DFT results

TiO2-II [Pbcn], carriers: both
functional: a model fitted to full electron-phonon transport (PBEsol, on bands fitted to HSE06's)
highest direction-averaged electron power factor (PF), modelled by a fit to full matrix elements: 18 μW/(cm K²)

ordered Mg$_{0.5}$Zn$_{0.5}$O [Cmmm]
functional: HSE06 hybrid DFT
calculated electronic band gap: 3.8 eV
measured: Mg0.5Zn0.5O (alloy): band gap 4.5 eV (film, metastable solid solution)

Ga$_{2}$GeTe [Pmn2$_{1}$]
functional: G0W0 with spin-orbit coupling
calculated electronic band gap: 0.4 eV

Ag3In8Ga [P422], (112) surface
functional: DFT (PBEsol)
surface energy: 0.6 J m⁻²

calciborite (CaB2O4) [Pccn]
functional: r2SCAN meta-GGA
density ρ: 2.89 g/cc
energy above the convex hull of competing phases: -11 meV per atom
atomisation energy per atom: 6.59 eV/atom
measured: density 2.88 g/cm³ (calciborite, measured specific gravity)

tin bismuth selenide SnBi$_{8}$Se [R3m]
functional: r2SCAN+rVV10
daylight transmittance at a film thickness of 10 nm: 10 %
−ε′/ε″ (633 nm): 0.20
spectral reflectance at 633 nm: 70 %
absolute reflectance anisotropy between polarizations at 633 nm: 8 points
average interband ε$_{2}$ from 800 to 2500 nm: 52.9
average 700–1350 nm optical absorption per particle volume for a small spherical nanoparticle in water: 2.2 μm² per μm³

calcium neodymium telluride CaNd$_{3}$Te$_{4}$ [R$\bar{3}$m]
functional: r2SCAN meta-GGA
G: 28 GPa
elastic modulus: 72 GPa

Al$_{3}$AsSe$_{2}$S [Cm], temperature: 300
functional: r2SCAN+rVV10
phonon thermal conductivity κ$_{ph}$ in the direction where it is highest, from the Boltzmann equation with r2SCAN at 300 K: 19.96 W/mK
average lattice thermal conductivity κ$_{L}$ at 300 K without isotope scattering (Boltzmann transport equation, r2SCAN): 14.63 W/mK
proportion of heat-carrying phonon scattering due to four-phonon interactions in an r2SCAN BTE calculation at 300 K: 10.7 %
κ-weighted median phonon MFP (r2SCAN, BTE, 300 K): 105.8 nm
r2SCAN phonon thermal conductivity in the a direction at 300 K from Boltzmann transport theory: 12.52 W/mK
lattice thermal conductivity along the b axis at 300 K (BTE, r2SCAN): 19.96 W/mK

MgZnGe$_{3}$Te$_{5}$ [R3m]
functional: r2SCAN meta-GGA
calculated E$_{P}$ at the smallest direct gap: 4.21 eV

copper platinum titanium oxide CuPt$_{2}$TiO$_{7}$ [P$\bar{1}$]
functional: HSE06 hybrid DFT
formation energy: -1.2 eV/atom

beryllium tin telluride Be$_{8}$SnTe$_{10}$ [P222$_{1}$]
functional: HSE06 hybrid DFT
calculated electronic band gap: 0.7 eV

ScW2C3 [P63/mmc]
functional: r2SCAN meta-GGA
density ρ: 11.48 g/cc
energy above the convex hull of competing phases: 14 meV per atom
atomisation energy per atom: 7.50 eV/atom
total DOS at the Fermi energy: 0.38 per eV per atom

KNaFeGeO$_{4}$ [I$\bar{4}$]
functional: r2SCAN+U
V/N: 14 Å3/atom

vanadium gold nitride V$_{4}$Au$_{5}$N$_{3}$ [P$\bar{6}$m2]
functional: r2SCAN meta-GGA
formation energy: -0.6 eV/atom

perovskite MnSnO$_{3}$ [Pnma]
functional: r2SCAN+U
calculated electronic band gap: 1.6 eV

mercury oxide Hg$_{3}$O$_{2}$ [R32]
functional: r2SCAN+D4
formation energy: -0.2 eV/atom

dysprosium cadmium germanide Dy$_{2}$CdGe$_{2}$ [P4/mbm]
functional: DFT (PBEsol)
compression modulus: 85 GPa

Sc$_{18}$C$_{2}$O$_{6}$N$_{9}$H [Pmmm]
functional: r2SCAN meta-GGA
G: 138 GPa
elastic modulus: 333 GPa

barium niobium oxide Ba$_{2}$Nb$_{3}$O$_{9}$ [P$\bar{3}$m1]
functional: G0W0@r2SCAN
Fermi-level band narrowing in r2SCAN-based single-shot GW: 5 %
occupied quasiparticle bandwidth from one-shot GW on r2SCAN: 0.48 eV
quasiparticle residue Z$_{F}$ at the Fermi surface in G₀W₀ starting from r2SCAN: 0.63

MnPdCu6 [Fm-3m]
functional: r2SCAN meta-GGA
density ρ: 9.09 g/cc
energy above the convex hull of competing phases: 99 meV per atom
atomisation energy per atom: 3.87 eV/atom
total DOS at the Fermi energy: 0.37 per eV per atom

sodium calcium silicide NaCaSi$_{4}$ [R$\bar{3}$m]
functional: r2SCAN meta-GGA
density ρ: 2.15 g/cc
energy above the convex hull of competing phases: 58 meV per atom
atomisation energy per atom: 3.82 eV/atom
total DOS at the Fermi energy: 0.25 per eV per atom

silver cadmium phosphide AgCd$_{4}$P$_{11}$ [F$\bar{4}$3m]
functional: r2SCAN+rVV10
G: 23 GPa
elastic modulus: 60 GPa

HfNb$_{3}$C$_{3}$N [P4/mmm], spin-orbit: if heavy
functional: Eliashberg theory (on r2SCAN's linear response, with PBEsol's spin-orbit correction)
coherence length ξ of the defect-free superconductor from r2SCAN, with any correction for spin-orbit interaction: 18 nm
r2SCAN Fermi-surface spread of the superconducting gap Δ$_{k}$, including any spin-orbit correction: 44 %
λ$_{ep}$⟨(ħω)²⟩ in r²SCAN, including any correction for spin–orbit coupling: 1516 meV²

calcium iridium oxide CaIrO$_{3}$ [Pnma], (301) slab
functional: r2SCAN meta-GGA
surface energy: 1.5 J m⁻²